First-principles data

According to r2SCAN, Pt_i in 4H-carborundum (4H polytype, charge 0, atom: C with 3 Si at 1.78 to 1.90 Å and 1 Pt at 2.00 Å, 2.0 Å from the defect) has a C Bader charge q (ground state) of -2.24 e and a Δq_Bader(C) relative to the pristine bulk of 0.49 e.